{"compound": "CoAgSi4", "space_group": "R-3m, no. 166", "system": "(11-20) slab, 7.6-Å-thick slab", "method": "PBE", "remark": "doubtful: it includes the strain energy of another functional's geometry", "surface formation energy [J/m2]": 0.94}
{"compound": "cuprite (copper(I) oxide)", "system": "(111) slab, 4.9-Å-thick slab", "method": "vdW-DF2", "surface formation energy [J/m2]": 0.83}
{"compound": "ZrNiSi2", "space_group": "Pmn21, no. 31", "system": "(100) slab, 7.7-Å-thick slab", "method": "PBEsol", "remark": "doubtful: it includes the strain energy of another functional's geometry", "surface formation energy [J/m2]": 1.61}
{"compound": "YScN2", "space_group": "P4/mmm, no. 123", "system": "(110) slab, 11.7-Å-thick slab", "method": "PET-OMAD-S (machine-learned potential)", "surface formation energy [J/m2]": 1.07}
{"compound": "TaNbC", "space_group": "P3m1, no. 156", "system": "(11-20) slab, 4.7-Å-thick slab", "method": "MACE-MPA-0 (machine-learned potential)", "surface formation energy [J/m2]": 2.94}
{"compound": "ordered Hf0.5Ti0.5CoSb", "space_group": "R3m, no. 160", "system": "(11-20) slab, 6.3-Å-thick slab", "method": "PBEsol", "surface formation energy [J/m2]": 2.02}
{"compound": "CoFe", "space_group": "Pm-3m, no. 221", "system": "(110) slab, 5.9-Å-thick slab", "method": "PBEsol", "surface formation energy [J/m2]": 2.65}
{"compound": "α-lithia", "system": "(111) slab, 7.9-Å-thick slab", "method": "PBEsol", "remark": "doubtful: it includes the strain energy of another functional's geometry", "surface formation energy [J/m2]": 0.60}
{"compound": "titania-II", "system": "(001) slab, 7.3-Å-thick slab", "method": "LDA+U", "remark": "doubtful: it includes the strain energy of another functional's geometry", "surface formation energy [J/m2]": 1.80, "observed": "TiO2 (rutile, P42/mnm): mean surface energy = 2.2 J/m² (anhydrous surface)"}
{"compound": "Nb2Cr2CN", "space_group": "P4mm", "system": "(110) surface, 4.3 Å film", "method": "PBE", "remark": "doubtful: it includes the strain energy of another functional's geometry", "surface formation energy [J/m2]": 1.93}
{"compound": "Ti2MoAl", "space_group": "Fm-3m, no. 225", "system": "(110) slab, 4.4-Å-thick slab", "method": "PBE", "remark": "doubtful: it includes the strain energy of another functional's geometry", "surface formation energy [J/m2]": 2.08}
{"compound": "TiNbGe4", "space_group": "F222, no. 22", "system": "(110) slab, 6.5-Å-thick slab", "method": "PET-OMAD-S (machine-learned potential)", "surface formation energy [J/m2]": 1.60}